1. clean rutile TiO2(110), Cl atom (in Cl3Si; bonded to Si, and to Ti of the surface; Cl-Si 2.11 Å, Cl-surface Ti 2.67 Å) of the adsorbed product of the step Si2Cl6 → SiCl3* + SiCl3* (SiCl3 = trichlorosilyl), adsorbed at a surface density of 0.87 × 10¹⁴ per cm²: HSE06 ΔSCF on r2SCAN+rVV10 geometries (remark: its lab check passed, but had no case like this; the product may have lower forms) BE(Cl 2p3/2) relative to E_vac of the surface prior to adsorption (single-line experimental calibration) 205.69 eV
2. clean (-111) face of ZrO2 in the monoclinic phase, Cl atom (bonded to B, and to Zr of the surface; one of 2 alike) of intact adsorbed BCl3, adsorbed at a surface density of 0.75 × 10¹⁴ per cm²: HSE06 ΔSCF on r2SCAN+rVV10 geometries (remark: its lab check passed, but had no case like this) BE(Cl 2p3/2) relative to E_vac of the surface prior to adsorption (single-line experimental calibration) 204.01 eV
3. amorphous HfO2 with 6.7 F per nm², Cl atom (bonded to Ti; Cl-Ti 2.19 Å) of intact adsorbed TiCl4, coverage 0.84 per nm²: r2SCAN ΔSCF on r2SCAN+rVV10 geometries (remark: its lab check passed, but had no case like this; one small patch, and a learned potential made the glass; the surface is metastable, as it has a lower form; a bond of the surface opens) BE(Cl 2p3/2) relative to E_vac of the surface prior to adsorption (single-line experimental calibration) 204.13 eV
4. adsorbate-free Ir(111), Cl atom (bonded to In) of intact adsorbed InCl3, adsorbed at a surface density of 0.98 × 10¹⁴ per cm²: RPBE ΔSCF on r2SCAN+rVV10 geometries (remark: its lab check passed, but had no case like this; at best metastable, as a reacted form is lower; a charge-transfer final state, so the main line may lie higher) binding energy of the Cl 2p3/2 photoemission line (zero at the Fermi level, calibrated using one measured line) 197.85 eV
5. W(110)-(2×1) with 0.5 ML of O in threefold hollow sites, Cl atom (in Cl3Hf; bonded to Hf) of the adsorbed product of the step HfCl4 → HfCl3* + Cl*, adsorbed at a surface density of 0.88 × 10¹⁴ per cm²: RPBE ΔSCF on r2SCAN+rVV10 geometries (remark: its lab check passed, but had no case like this; the product may have lower forms) binding energy of the Cl 2p3/2 photoemission line (zero at the Fermi level, calibrated using one measured line) 199.11 eV
6. hydroxyl-terminated alpha-Al2O3(1-102) with 4.1 terminal and 4.1 bridging OH groups per square nanometer, Cl atom (bonded to Hf; accepting an H bond from O; one of 2 alike) of intact adsorbed HfCl4, adsorbed at a surface density of 0.82 × 10¹⁴ per cm²: r2SCAN ΔSCF on r2SCAN+rVV10 geometries (remark: its lab check passed, but had no case like this; a bond of the surface opens) BE(Cl 2p3/2) relative to E_vac of the surface prior to adsorption (single-line experimental calibration) 202.85 eV
7. amorphous SiO2 bearing 2.1 trimethylsiloxy (OSiMe3) groups and 2.1 OH per nm², Cl atom (in BCl2; bonded to B; one of 2 alike) of reacted BCl3 (split into CH3BCl2 (with CH3 from the slab, with no bond to the surface) and Cl (on Si)), adsorbed at a surface density of 0.69 × 10¹⁴ per cm²: r2SCAN ΔSCF on r2SCAN+rVV10 geometries (remark: its lab check passed, but had no case like this; one small patch, and a learned potential made the glass; the surface is metastable, as it has a lower form; other products may be lower) BE(Cl 2p3/2) relative to E_vac of the surface prior to adsorption (single-line experimental calibration) 205.09 eV
8. Ge(100)-(2×1) with every dimer capped by one OH and one H, the OH groups aligned on one side of the row, Cl atom (bonded to Ge of the surface; accepting an H bond from O) of reacted HCl (split into Cl (on Ge) and H2O (with OH from the slab, with no bond to the surface)), adsorbed at a surface density of 0.78 × 10¹⁴ per cm²: HSE06 ΔSCF on r2SCAN+rVV10 geometries (remark: other products may be lower) BE(Cl 2p3/2) relative to E_vac of the surface prior to adsorption (single-line experimental calibration) 203.56 eV
9. adsorbate-free Cu(110), Cl atom (in ClMoO2; bonded to Mo, and to Cu of the surface) of the adsorbed product of the step MoO2Cl2 → MoO2Cl* + Cl*, adsorbed at a surface density of 0.93 × 10¹⁴ per cm²: r2SCAN ΔSCF on r2SCAN+rVV10 geometries (remark: its lab check passed, but had no case like this; not fully relaxed in its magnetic state; the product may have lower forms) binding energy of the Cl 2p3/2 photoemission line (zero at the Fermi level, calibrated using one measured line) 198.95 eV